First-principles data

With revPBE+D3(BJ), we obtain for Ga2AlInS6 in R3 a mixing energy relative to GaAlS3 and GaInS3 in the R-3 structure of 14.44 meV atom⁻¹.